orthorhombic cesium pentaborate (CsB5O8) (#62) by r2SCAN shifted to the HSE06 gap -> onset of direct absorption at 1 per μm 8.60 eV, calculated onset above band gap 0.70 eV, onset of direct absorption at 10 per μm 9.10 eV, direct absorption at 589 nm 0.00 per μm, efficiency of an ideal solar cell 0.5 μm thick by direct absorption 0.0 %
orthorhombic CCl2F3I (#64) by r2SCAN+rVV10 -> distance to the next valence band 0.00 eV
orthorhombic Cl8MnPb3 (#21) by r2SCAN+U+rVV10 -> calculated least direct gap 3.15 eV, calculated band gap with spin-orbit coupling 2.28 eV
NaPb2MnBr8 (P2/m) by hybrid DFT (HSE06) -> calculated band gap 0.00 eV
monoclinic Bi2HfNiO6 (#14) by r2SCAN+U -> quadrupole coupling size (Ni) 3.94 MHz, highest NQR line (Ni) 2.07 MHz, field gradient Vzz (Hf) 2.90 ×10²¹ V/m², field gradient's asymmetry (Hf) 0.83, quadrupole coupling size (Hf) 236 MHz, highest NQR line (Hf) 46.9 MHz
cuprite-type argentous oxide by DFT (r2SCAN) -> electrons per atom (filled shells, Ag 4d) 9.7, band centre from the valence band top (filled shells, Ag 4d) -3.36 eV, electrons per atom (filled shells, O 2p) 5.1, band centre from the valence band top (filled shells, O 2p) -4.23 eV
NaAgCdS2 (P3m1) by DFT (r2SCAN) -> formation energy -0.75 eV/atom
TaV5C6 (C2/m) by DFT (r2SCAN) -> log moment slope with log volume 11.6, hydrostatic bulk modulus 303 GPa